* CaAu₇Ga₂Sn₂ (#65): r2SCAN meta-GGA ħω_p 5.04 eV, root mean square (RMS) electron velocity on the Fermi surface 8.19 ×10⁵ m/s, interconnect figure of merit ρλ 16.9 ×10⁻¹⁶ Ω m², ω_p,min 4.70 eV, largest principal plasma frequency 5.24 eV, ρλ along the most favorable axis 15.9 ×10⁻¹⁶ Ω m²